First-principles data

r2SCAN run on wurtzite AlN, Sc substituting for Al (Sc_Al), charge state 0 (remark: such values missed their lab check, which had only other elements) finished: aluminum 2p initial-state chemical shift in binding energy, referenced to the perfect lattice and averaged over the 2 atoms in the lower-valued of 2 distinct sets lying 3.1 Å from the centre of the defect = -0.07 eV, initial-state Al 2p core-level binding energy shift relative to the pristine crystal, averaged over 4 atoms at 3.1 Å from the defect center (higher value of 2 inequivalent site types at that distance) = -0.01 eV, initial-state Al 2p core-level binding-energy shift relative to the perfect crystal, averaged over 4 atoms 3.2 Å from the defect center = -0.03 eV, initial-state Al 2p core-level binding energy shift relative to the pristine crystal for an atom 4.9 Å from the defect center = 0.17 eV
r2SCAN run on α-Al2O3 in R-3c, no. 167, pair made of Ga substituting for Al and F substituting for O (Ga_Al–F_O), charge state -1 (remark: such values missed their lab check, which had only other elements) finished: initial-state Al 2p core-level binding energy shift relative to the pristine crystal for an atom 2.2 Å from the defect center = -0.04 eV, initial-state Al 2p core-level binding energy shift relative to the pristine crystal for an atom 2.3 Å from the defect center = -0.01 eV, initial-state Al 2p core-level binding energy shift relative to the pristine crystal for an atom 2.5 Å from the defect center = 0.11 eV, initial-state Al 2p core-level binding energy shift relative to the pristine crystal for an atom 3.4 Å from the defect center = -0.76 eV, initial-state Al 2p core-level binding energy shift relative to the pristine crystal for an atom 3.7 Å from the defect center = -0.14 eV